Task: estimate the DFT (LDA) result for orthorhombic MgCdZnTe3 (0 1 0) (Imm2) (8.9 Å thick film) (remark: doubtful: it includes the strain energy of another functional's geometry).
Answer: surface energy γ 0.41 J m-2